C16RhSi15 (space group Cm, #8), (001) slab
functional: r²SCAN
surface energy σ: 2.32 J m⁻²

BiCaZr (space group P4/nmm, #129)
functional: r2SCAN+rVV10
bulk modulus K: 61 GPa

CaB12 (space group Fm-3m), (110) surface
functional: r²SCAN
work function Φ: 3.78 eV

GaInO5Zn2 (space group P6_3/mmc, #194)
functional: r2SCAN+rVV10
total magnetic moment per atom: 0.00 μB/atom